* interstitial H at the metastable form of the coincidence interface of Al-terminated θ-CuAl2(001) with Ta-terminated WC-type TaN(0001), one solute atom per 1.08 nm², matched at 3:15 surface cells, rotated by 15°, TaN strained by 0.1% and -3.7%: r2SCAN (remark: not checked against measurements; an idealized interface, with no sites tried inside the TaN; the clean interface may be only metastable) interstitial segregation energy from bulk CuAl2 at the lowest-energy segregation site (negative if exothermic) -0.42 eV
* interstitial N at the coincidence interface of Al-terminated θ-CuAl2(001) with TiN(001), one solute per 0.72 nm² of interface, lattice-matched at 1:4 surface cells with a 0° twist, mismatch strain of 0.3% and 0.3% taken up by TiN: r2SCAN (remark: not checked against measurements; an idealized interface, with no sites tried inside the TiN) interstitial segregation energy from bulk CuAl2 at the lowest-energy segregation site (negative if exothermic) 0.03 eV
* interstitial O at the coincidence interface of Al-terminated θ-CuAl2(001) with Ti(0001), 1 solute per 1.08 nm², 3:15 surface unit cell match, twist angle 15°, Ti strain 0.1% and -3.6%: r2SCAN (remark: not checked against measurements; an idealized interface, with no sites tried inside the Ti; the partner has distorted; the host has moments that may be an artifact; the interface was relaxed in a higher electronic state) interstitial segregation energy from bulk CuAl2 at the lowest-energy segregation site (negative if exothermic) -1.25 eV
* interstitial C at the coincidence interface of Al-terminated θ-CuAl2(001) with O-terminated α-quartz SiO2(0001), one solute atom per 1.08 nm², matched at 3:5 surface cells, rotated by 15°, SiO2 strained by 3.5% and -0.4%: r2SCAN (remark: not checked against measurements; an idealized interface, with no sites tried inside the SiO2; the partner has distorted) interstitial segregation energy from bulk CuAl2 at the lowest-energy segregation site (negative if exothermic) -1.06 eV